Simulation summary

crystal & symmetry & case & method & remark & result \\
\hline
(101) surface of α-cristobalite SiO$_2$ with a single-silanol density of 4.9 nm⁻² & - & C atom (in C12H14O3Y; bonded to 3 C and Y; C-C 1.41 to 1.49 Å, C-Y 2.71 Å) of the adsorbed product of the step O-Y(MeCp)2* + O3 → O-Y(MeCp)(MeCpO3)* (earlier: Y(MeCp)3 binds at O-H and loses MeCp as MeCpH), coverage 0.61 per nm² & r²SCAN ΔSCF on r²SCAN+rVV10 geometries & not checked against measurements; the product may have lower forms & core-level C 1s binding-energy shift (relative to C bonded to 3 C and Y in gaseous Y(MeCp)3) 0.64 eV; initial-state part of the C 1s shift (relative to C bonded to 3 C and Y in gaseous Y(MeCp)3) 1.09 eV; final-state (screening) part of the C 1s shift (relative to C bonded to 3 C and Y in gaseous Y(MeCp)3) -0.45 eV \\
hydroxylated α-Al2O3(0001), with 15.3 bridging OH per nm² & - & C atom (in C7H9Ru; bonded to H, 2 C and Ru; one of 4 alike) of the adsorbed product of the step O-H* + Ru(EtCp)2 → O-Ru(EtCp)* + EtCpH, coverage 0.73 per nm² & HSE06 ΔSCF on r²SCAN+rVV10 geometries & not checked against measurements; the product may have lower forms & core-level C 1s binding-energy shift (relative to C bonded to H, 2 C and Ru in gaseous Ru(EtCp)2, the lower in binding energy of 2 such) -1.27 eV \\
β-Ga2O3 & C2/m & C on O's site next to Zr on Ga's site, charge -1, on the Ga site with 6 O at 1.94 to 2.08 Å and the O site with 4 Ga at 1.87 to 2.08 Å, atom: C with 3 Ga at 1.86 to 1.98 Å and 1 Zr at 2.10 Å, part of the defect & r²SCAN ΔSCF & such values missed their lab check; less sure, as charge may have moved towards the hole & C 1s core-level binding energy shift relative to interstitial C in charge state +4 -11.72 eV; final-state component of the C 1s CLS (vs. C_i with q = +4) -1.23 eV \\
clean (0001) surface of hexagonal La$_2$O$_3$ & - & C atom (bonded to 3 H and C; one of 2 alike) of intact adsorbed iPrOH, coverage 0.83 per nm² & r²SCAN ΔSCF on r²SCAN+rVV10 geometries & not checked against measurements; a little less sure, as it converged slowly & C 1s CLS referenced to C bonded to 3 H and C in the free iPrOH molecule, mean of 2 such atoms -1.07 eV; final-state (screening) part of the C 1s shift (relative to C bonded to 3 H and C in gaseous iPrOH, a mean over 2 such atoms) -1.02 eV \\
hydroxylated anatase TiO$_2$ (001) facet with 4.7 singly coordinated OH groups per nm² & - & C atom (in C4H13N2OTi; bonded to 3 H and N; one of 4 alike) of the adsorbed product of the step O-Ti(NMe2)3* + OH → O-Ti(NMe2)2(OH)* + NMe2 (earlier: Ti(NMe2)4 binds at O-H and loses NMe2 as HNMe2), coverage 0.78 per nm² & HSE06 ΔSCF on r²SCAN+rVV10 geometries & not checked against measurements; the real surface's full reconstruction is left out; the product may have lower forms & C 1s core-level shift referenced to C with 3 H neighbours and one N neighbour in Ti(NMe2)4 vapour, averaged over 8 such atoms -0.32 eV \\
Si(100)-(2×1) with two Cl atoms per dimer, one at each end & - & C atom (in C13H17HfO; bonded to 3 H and C; one of 2 alike) of reacted Hf(MeCp)2Me(OMe) (split into C13H17ClHfO (with Cl from the slab, with no bond to the surface) and CH3 (on Si)), coverage 0.42 per nm² & HSE06 ΔSCF on r²SCAN+rVV10 geometries & not checked against measurements; other products may be lower & core-level C 1s binding-energy shift (relative to C bonded to 3 H and C in gaseous Hf(MeCp)2Me(OMe)) -0.59 eV \\
bare Ir(111) & - & C atom (bonded to 2 H, N and C; one of 6 alike) of intact adsorbed Ta(NtBu)(NEt2)3, coverage 0.63 per nm² & r²SCAN ΔSCF on r²SCAN+rVV10 geometries & not checked against measurements & core-level C 1s binding-energy shift (relative to C bonded to 2 H, N and C in gaseous Ta(NtBu)(NEt2)3, a mean over 6 such atoms, after adding the adsorbate-free surface's work function) -0.40 eV; initial-state part of the C 1s shift (relative to C bonded to 2 H, N and C in gaseous Ta(NtBu)(NEt2)3, a mean over 6 such atoms, after adding the adsorbate-free surface's work function) 1.82 eV; final-state (screening) part of the C 1s shift (relative to C bonded to 2 H, N and C in gaseous Ta(NtBu)(NEt2)3, a mean over 6 such atoms, after adding the adsorbate-free surface's work function) -2.22 eV \\
4H-silicon carbide & - & Sc–C defect pair (Sc$_\text{Si}$–C$_\text{i}$), 4H polytype, charge -1, on the Si site with 4 C at 1.88 to 1.89 Å and the C site with 4 Si at 1.89 Å, atom: C with 1 C at 1.35 Å, 1 Si at 1.72 Å and 1 Sc at 2.10 Å, part of the defect & r²SCAN ΔSCF & such values missed their lab check; less sure, as charge may have moved towards the hole & C 1s core-level shift with respect to the site-averaged pristine bulk value -0.38 eV; core-hole screening component of the C 1s XPS chemical shift with respect to the mean over carbon sites in the defect-free crystal -0.48 eV \\
bare NiAl(110) & - & C atom (bonded to 2 H and 2 C; one of 2 alike) of intact adsorbed BuSH, coverage 1.08 per nm² & r²SCAN ΔSCF on r²SCAN+rVV10 geometries & not checked against measurements; the hole is probably overscreened in this small cell & core-level C 1s binding-energy shift (relative to C bonded to 2 H and 2 C in gaseous BuSH, the lower in binding energy of 2 such, after adding the adsorbate-free surface's work function) -0.71 eV; initial-state part of the C 1s shift (relative to C bonded to 2 H and 2 C in gaseous BuSH, the lower in binding energy of 2 such, after adding the adsorbate-free surface's work function) 0.82 eV; final-state (screening) part of the C 1s shift (relative to C bonded to 2 H and 2 C in gaseous BuSH, the lower in binding energy of 2 such, after adding the adsorbate-free surface's work function) -1.53 eV \\
SiO$_2$/4H-SiC(1$\bar{1}$00) interface & - & C atom (bonded to 1 H at 1.09 Å and 3 Si at 1.88 Å; bonded to the added H; 4.0 Å into the 4H-SiC from the interface) at interstitial H (charge +1; 2.9 Å into the 4H-SiC from the interface) in a stack & r²SCAN ΔSCF on HSE06 geometries & atoms' shifts narrowly missed their lab check; one small model of the interface & ΔE$_B$(C 1s) relative to the same atom in the defect-free system 0.89 eV \\
bare Ge(100) slab with p(2×2) dimer buckling & - & C atom (in C5H5; bonded to H and 2 C; C-C 1.41 to 1.45 Å; one of 2 alike) of the adsorbed product of the step MgCp2 → Mg(C5H5)* + C5H5*, coverage 0.78 per nm² & PBEsol ΔSCF on r²SCAN+rVV10 geometries & not checked against measurements; the product may have lower forms & C 1s binding energy shift relative to C bonded to H, 2 C and Mg in gas-phase MgCp2 -0.76 eV \\
pristine Ru(0001) & - & C atom (bonded to O and Co; one of 2 alike) of intact adsorbed dicobalt hexacarbonyl tert-butylacetylene, coverage 0.63 per nm² & RPBE ΔSCF on r²SCAN+rVV10 geometries & not checked against measurements; partly dissociated, with a bond stretched by over 18% & core-level C 1s binding-energy shift (relative to C bonded to O and Co in gaseous CCTBA, a mean over 6 such atoms, after adding the adsorbate-free surface's work function) -2.33 eV \\
pristine Al(111) & - & C atom (in C2H5; bonded to 3 H and C) of reacted GaEt3 (split into C4H10Ga (on Al) and C2H5 (on Al)), coverage 0.91 per nm² & PBEsol ΔSCF on r²SCAN+rVV10 geometries & not checked against measurements; other products may be lower & ΔBE (C 1s, adsorbate-free surface WF added) vs. C bonded to 3 H and C in TEGa gas -1.79 eV \\
Si2N2O & Cmc21 & C on N's site next to C on N's site, charge +2, atom: C with 1 C at 1.42 Å and 3 Si at 1.88 to 1.94 Å, part of the defect & HSE06 ΔSCF on r²SCAN geometries & such values missed their lab check & C 1s core-level shift with respect to C_N in the -1 charge state 5.54 eV \\
monoclinic HfO$_2$($\bar{1}$11) hydroxylated to 2.3 bridged and 2.3 terminal OH groups/nm² & - & C atom (bonded to 3 H and N; one of 10 alike) of intact adsorbed Ta(NMe2)5, coverage 0.76 per nm² & PBEsol ΔSCF on r²SCAN+rVV10 geometries & not checked against measurements; at best metastable, as a reacted form is lower & shift of the C 1s binding energy relative to C bonded to 3 H and N in gaseous Ta(NMe2)5 -0.42 eV \\
bare W(110) & - & C atom (in C12H30MoN4; bonded to N and 3 C; one of 2 alike) of reacted Mo(NtBu)2(NMe2)2 (split into C10H24MoN3 (on W) and C2H6N (on W)), coverage 0.67 per nm² & PBEsol ΔSCF on r²SCAN+rVV10 geometries & not checked against measurements; other products may be lower & core-level C 1s binding-energy shift (relative to C bonded to N and 3 C in gaseous Mo(NtBu)2(NMe2)2, after adding the adsorbate-free surface's work function) -0.25 eV \\
gaseous 1-methylcyclopentadiene (MeCpH) & - & C atom (bonded to 3 C), isolated molecule & all-electron r²SCAN ΔSCF on r²SCAN+rVV10 geometries & - & shift in C 1s core ionisation energy relative to carbon attached to 4 H in CH$_4$ gas -0.81 eV \\
AlN(0001), with three F for every four top Al atoms & - & C atom (bonded to 3 H and C; C-C 1.47 Å) of intact adsorbed acetylacetone (enol), coverage 1.00 per nm² & r²SCAN ΔSCF on r²SCAN+rVV10 geometries & not checked against measurements; the slab has an unscreened polarization field; a bond of the surface opens & E$_B$(C 1s) − E$_B$(C 1s of C bonded to 3 H and C in gaseous Hacac, 1.50 Å from its heavy neighbor) -0.28 eV; initial-state part of the C 1s shift (relative to C bonded to 3 H and C in gaseous Hacac, 1.50 Å from its heavy neighbour) 0.74 eV; final-state (screening) part of the C 1s shift (relative to C bonded to 3 H and C in gaseous Hacac, 1.50 Å from its heavy neighbour) -1.02 eV \\
bare MgO(100) & - & C atom (bonded to 3 H and C; one of 4 alike) of intact adsorbed Hf(NEtMe)4, coverage 0.71 per nm² & r²SCAN ΔSCF on r²SCAN+rVV10 geometries & not checked against measurements & C 1s binding energy shift relative to C bonded to 3 H and one C in gas-phase Hf(NEtMe)4 -0.83 eV; initial-state C 1s CLS vs. C bonded to 3 H and C in gas-phase Hf(NEtMe)4 0.09 eV; relaxation part of the C 1s core-level binding-energy shift relative to C with 3 H and C neighbors in isolated gas-phase tetrakis(ethylmethylamino)hafnium -0.92 eV \\
pristine Cu(111) & - & C atom (in C4H12N2Ti; bonded to 3 H and N; C-N 1.45 Å) of the adsorbed product of the step Ti(NMe2)3* → Ti(NMe2)2* + NMe2* (earlier: Ti(NMe2)4 dissociates at its bond to NMe2), coverage 1.14 per nm² & PBEsol ΔSCF on r²SCAN+rVV10 geometries & not checked against measurements; the product may have lower forms & core-level C 1s binding-energy shift (relative to C bonded to 3 H and N in gaseous Ti(NMe2)4, a mean over 8 such atoms, after adding the adsorbate-free surface's work function) 0.01 eV \\
carbon & Fd$\bar{3}$m & Al–As defect pair (Al$_\text{C}$–As$_\text{C}$), charge +2, atom: C with 3 C at 1.52 to 1.55 Å and 1 As at 1.83 Å, 1.8 Å from the defect & PBEsol ΔSCF on r²SCAN geometries & such values missed their lab check; one k-point can split like atoms by about 0.3 eV & C 1s XPS chemical shift relative to the defect-free host 0.95 eV \\
clean RuAl(110) surface & - & C atom (bonded to H and 2 C, and to Ru and Al of the surface) of intact adsorbed CoCp2, coverage 1.00 per nm² & PBEsol ΔSCF on r²SCAN+rVV10 geometries & not checked against measurements; partly dissociated, with a bond stretched by over 18%; may be in another magnetic state; at best metastable, as a reacted form is lower & XPS chemical shift of C 1s vs. C bonded to 4 H in CH$_4$(g) (adsorbate-free surface work function added) -1.82 eV \\
($\bar{1}$11)-oriented monoclinic ZrO$_2$ after surface hydroxylation (4.5 × 10¹⁴ OH/cm² in bridging sites) & - & C atom (bonded to 2 F and 2 C; one of 4 alike) of intact adsorbed octafluorocyclobutane, coverage 0.75 per nm² & r²SCAN ΔSCF on r²SCAN+rVV10 geometries & not checked against measurements & core-level C 1s binding-energy shift (relative to C bonded to 2 F and 2 C in gaseous C4F8) -0.57 eV; initial-state part of the C 1s shift (relative to C bonded to 2 F and 2 C in gaseous C4F8) 0.33 eV; final-state (screening) part of the C 1s shift (relative to C bonded to 2 F and 2 C in gaseous C4F8) -0.90 eV \\
Si0.5Ge0.5(100), with OH on each dimer's Si and H on its Ge, on alternate sides of the row & - & C atom (in C4F6; bonded to F and 2 C, and to Ge of the surface) of reacted hexafluorobutadiene (inserted into a surface Ge-Si bond), coverage 0.82 per nm² & HSE06 ΔSCF on r²SCAN+rVV10 geometries & not checked against measurements; one random arrangement of the alloy; other products may be lower & shift in C 1s binding energy relative to the C with 2 C and F neighbours in gaseous C$_4$F$_6$ -2.54 eV \\